Computed values

Task: estimate the EAM (force field) result for AuAg3Pt4W4 [#107].
Answer: bulk elastic modulus 136 GPa

Task: estimate the MACE-MPA-0 (machine-learned potential) result for Sn6AuNi3 [#166].
Answer: bulk elastic modulus 82 GPa

Task: estimate the PET-OMAD-S (machine-learned potential) result for In3AuSr3Ge2 [#189].
Answer: bulk elastic modulus 48 GPa

Task: estimate the SevenNet-0+D3(BJ) (machine-learned potential) result for lithium platinate [#12].
Answer: bulk elastic modulus 93 GPa